Compound & Symmetry & System & Method & Remark & Result \\
\hline
HfSn3S4Se4 & Cm, no. 8 & freestanding sheet, 2 monolayers & rVV10 & - & calculated band gap 0.41 eV \\
Ti3Mo13 & Amm2, no. 38 & - & MS1 & - & density of states within about 0.4 eV of the Fermi level 0.618 states/eV per atom \\
ZrTiAs2Te2 & Imm2, no. 44 & neutral titanium vacancy, 30-atom host supercell, chemical potentials taken from the elemental phases & PET-OMat-S (machine-learned potential) & - & formation energy 3.71 eV \\
rhombohedral double perovskite Ba2BiTaO6 & - & rubidium-on-barium substitution, 1 out of 6 & HSE06 & doubtful & net spin moment of the cell 1 μB \\
V9W4 & R-3m, no. 166 & - & LDA & - & density of states within about 0.4 eV of the Fermi level 0.907 states/eV per atom \\
Ruddlesden-Popper Rb3Cd2Cl7 (001) & - & 13.1 Å thick & HISS+SOC & - & calculated band gap 4.51 eV \\
MoIr (110) & P4/mmm, no. 123 & 5.8 Å thick & HSE06 & doubtful: it includes the strain energy of another functional's geometry & surface energy 3.68 J/m² \\
Pd3Al & I4/mcm, no. 140 & germanium-on-aluminum substitution, 1 out of 8 & r2SCAN & - & substitution energy 0.88 eV \\
CuSnSb2 & I-42d, no. 122 & - & r2SCAN & - & lattice constant a 6.191 Å; lattice constant c 12.32 Å; density 5.987 g/cm³; mean distance to the nearest neighbour 2.606 Å; shortest distance between two atoms 2.526 Å \\
LaIr2GeP & P4/nmm, no. 129 & - & r2SCAN+SOC & - & volume 17.6 Å³ per atom \\
ordered ZrS0.5Se1.5 & Pmn21, no. 31 & freestanding sheet, 4 monolayers & rev-vdW-DF2 & - & calculated smallest direct gap 0.487 eV \\
Ag2AlF5 & - & thin film exposing the (010) face, roughly 14 angstroms thick, using the ordered phase's crystallographic axes, outermost fluorine atoms replaced by chlorine & PBEsol+D3 & - & electron affinity 6.00 eV \\
TaRu2In (110) & Fm-3m, no. 225 & 8.9 Å thick & r2SCAN & doubtful & density of states within about 0.2 eV of the Fermi level 0.578 states/eV per atom \\
Hf2WGa2 (100) & P4/mbm, no. 127 & 3.4 Å thick & PBEsol & - & calculated band gap 0.00 eV \\
TaMo3C2N2 & P-6m2 & P substituting for C, 1 in 8 & r2SCAN+SOC & doubtful: it includes the strain energy of another functional's geometry & substitution energy 0.15 eV \\
YScSb2 & R-3m, no. 166 & germanium-on-antimony substitution, 1 out of 14 & PET-OMat-S (machine-learned potential) & - & substitution energy 0.78 eV \\